DFT results

Task: estimate the DFT-PBEsol result for a (110)-oriented surface of HgGeSb2 [I-42d, No. 122] (slab thickness = 4.5 Å).
Answer: E_vac − E_VBM 4.84 eV

Q: What does evGW0@PBEsol give for a sheet of HfS2 (hafnium disulfide) [R-3m, No. 166] (2-layer-thick film)?
A: The calculated smallest direct gap is 3.532 eV.

Q: What does DFT (r2SCAN) give for Sc replacing Zr in Hf3Zr3FeBi2 [P31m, No. 157] (substituted fraction x = 1/9)?
A: The mean density of states in a window of roughly ±0.4 eV centred on EF is 0.728 states/eV per atom.

Q: What does DFT (r2SCAN) give for a (100)-oriented surface of KTlSe2 [I4/mcm, No. 140] (slab thickness = 12.0 Å)?
A: The E_surf is 0.23 J/m².

Task: estimate the DFT (r2SCAN) result for Ca replacing Y (5-fold site) in Y5Co2Si [Fmmm, No. 69] (substituted fraction x = 1/20).
Answer: mean density of states in a window of roughly ±0.4 eV centred on EF 0.903 states/eV per atom

Q: What does DFT-PBEsol give for a neutral missing Cs atom in CsKSiH6 [F-43m, No. 216] (72-atom host supercell, chemical potentials taken from the elemental phases)?
A: The formation enthalpy is 3.47 eV.

Task: estimate the DFT (r2SCAN) result for Ba replacing Sr in SrLaSi4 [I-4m2, No. 119] (substituted fraction x = 1/9).
Answer: lattice parameter a 4.457 Å, unit-cell parameter c 13.61 Å, average nearest-neighbor distance at the 12-coordinate dopant site 3.334 Å and change in average atomic volume 0.649 %

Q: What does OFR2 give for RbTmO2 [R-3m, No. 166]?
A: The mean density of states in a window of roughly ±0.2 eV centred on EF is 1.691 states/eV per atom, the ⟨vF⟩ is 0.331 10⁵ m/s, the degree of spin polarisation around EF is -100 % and the largest local magnetic moment (spin contribution) is 1.802 μB.

Q: What does r²SCAN+SOC give for Ag replacing Pt in PtPd3P [C2/m, No. 12] (substituted fraction x = 1/6) (remark: doubtful: it includes the strain energy of another functional's geometry)?
A: The substitutional energy is 0.55 eV.

Task: estimate the hybrid DFT (HSE06) result for a (100)-oriented surface of CaCo4As2 [P42/mnm, No. 136] (slab thickness = 14.4 Å) (remark: doubtful: it includes the strain energy of another functional's geometry).
Answer: E_surf 0.94 J/m²

Q: What does DFT (r2SCAN) give for Cu2Ga4P2SeS3 [C2, No. 5]?
A: The speed of sound (shear waves, polycrystal) is 3.058 km/s and the Debye temperature (elastic) is 375.9 K.

Q: What does DFT-PBEsol give for Hf2IrRhCo2Ga2 [P-4m2, No. 115]?
A: The net spin moment is 0.20 Bohr magnetons per atom.

Task: estimate the optB88-vdW+U result for a neutral missing U atom in Cs2U2O7 (cesium diuranate) [C2/m, No. 12] (periodic cell with 33 atoms) (remark: doubtful).
Answer: total spin magnetic moment of the cell 1.901 μB

Q: What does DFT (r2SCAN) give for Ba2TiS3Se [Immm]?
A: The ΔHf is -2.02 eV atom⁻¹.

Q: What does PBEsol+DMFT give for Zn replacing vanadium in MgV2O4 [I41/amd, No. 141] (substituted fraction x = 1/8)?
A: The largest paramagnetic-state d-shell local moment at long times is 1.808 μB and the maximum equal-time d-shell moment is 2.087 μB.

Task: estimate the DFT (LDA) result for a neutral missing Mg atom in Ca2MgZn3 [P63/mmc, No. 194] (periodic cell with 36 atoms).
Answer: mean density of states in a window of roughly ±0.4 eV centred on EF 0.580 states/eV per atom